{"compound": "Au2Al", "space_group": "No. 36", "method": "r2SCAN", "remark": "without LO-TO splitting", "maximum zone-center phonon frequency (no LO-TO splitting) [cm-1]": 258}
{"compound": "TiSi3C4", "space_group": "No. 160", "system": "P = 16 GPa", "method": "r2SCAN", "remark": "without LO-TO splitting", "maximum zone-center phonon frequency (no LO-TO splitting) [cm-1]": 945}
{"compound": "CaCdO2", "space_group": "No. 166", "method": "r2SCAN", "remark": "without LO-TO splitting", "maximum zone-center phonon frequency (no LO-TO splitting) [cm-1]": 468}
{"compound": "RbLi2SbBr6", "space_group": "No. 148", "system": "+0.8% (0001) biaxial strain", "method": "PET-MAD-S 1.6 (machine-learned potential)", "remark": "without LO-TO splitting", "maximum zone-center phonon frequency (no LO-TO splitting) [cm-1]": 247}
{"compound": "Mg3BN3", "space_group": "No. 123", "system": "P = 8 GPa", "method": "PBEsol", "remark": "without LO-TO splitting", "maximum zone-center phonon frequency (no LO-TO splitting) [cm-1]": 1785}
{"compound": "Fr2RbH3", "space_group": "I4/mmm", "method": "PBEsol", "remark": "without LO-TO splitting", "maximum zone-center phonon frequency (no LO-TO splitting) [cm-1]": 631}
{"compound": "MgPt2Si2", "space_group": "No. 12", "method": "PBEsol", "remark": "without LO-TO splitting", "maximum zone-center phonon frequency (no LO-TO splitting) [cm-1]": 431}
{"compound": "Ag2InGaSe2Te2", "space_group": "No. 5", "system": "+1% (001) biaxial strain", "method": "PET-OMAD-S+D3(BJ) (machine-learned potential)", "remark": "without LO-TO splitting", "maximum zone-center phonon frequency (no LO-TO splitting) [cm-1]": 226}